Calculated properties

Bi1 O4 Sb1 (Cmmm) was studied in DFT-r2SCAN, where its E_form equals -1.41 eV/atom.
As1 Ga1 In1 N1 (R3m) was studied in PET-OMat-S (machine-learned potential), where its compression modulus equals 80 GPa.
pyrite-type RuS2 (Pa-3) (+1.5% biaxial strain in the (001) plane) was studied in DFT (LDA), where its calculated minimum direct band gap equals 0.907 eV. In experiments on unstrained RuS2 (Pa-3), the smallest direct gap is 1.85 eV.
Within DFT-PBE, ordered Si0.5Sn0.5 (Cm) is found to have a volume per atom of 27.5 Å³/atom.